Calculations on Sn4SeSTe2 (Pm, #6) with HSE06 (remark: doubtful: it includes the strain energy of another functional's geometry) yield an energy of mixing from Sn2STe and Sn2SeTe in the Pmc21 structure of 0.691 meV/atom.